Simulation summary

formula & symmetry & case & method & remark & surface energy [J/m2] \\
\hline
Ruddlesden–Popper Sr3Ti2O7 & I4/mmm & (110) surface & r2SCAN+U & - & 1.10 \\
TmTa2N4 & Cmcm & (131) surface & r2SCAN & - & 1.77 \\
(118)-oriented tetragonal ordered Hg$_{0.8}$Cd$_{0.2}$Te$_{0.2}$Se$_{0.8}$ surface & I$\bar{4}$m2 & - & r2SCAN & - & 0.24 \\
(0001)-oriented trigonal thallium(I) selenide surface & P$\bar{3}$m1 & - & r2SCAN+rVV10 & - & 0.22 \\
(221)-oriented orthorhombic SrYGa$_3$O$_7$ surface & Cmm2 & - & r2SCAN+rVV10 & - & 1.26 \\
(221)-oriented A15 Zr$_3$Au surface & - & - & r2SCAN+rVV10 & - & 2.14 \\
(31$\bar{4}$2)-oriented rhombohedral Sc$_6$VO$_{12}$ surface & R$\bar{3}$ & - & r2SCAN & - & 0.84 \\
(51$\bar{2}$)-oriented monoclinic CuMnGaS$_3$ surface & Cm & - & r2SCAN & - & 0.57 \\
(110)-oriented tetragonal CuBe$_2$GaS$_4$ surface & I$\bar{4}$ & - & r2SCAN & - & 1.11 \\
(102)-oriented orthorhombic Bi$_2$MgO$_5$ surface & Pbca & - & r2SCAN & - & 0.88 \\
InGe3C3N & Pm & (010) surface & r2SCAN & - & 2.03 \\
(22$\bar{1}$)-oriented monoclinic AgPS$_3$ surface & C2/m & - & r2SCAN+rVV10 & perhaps lowered by a distortion & 0.28 \\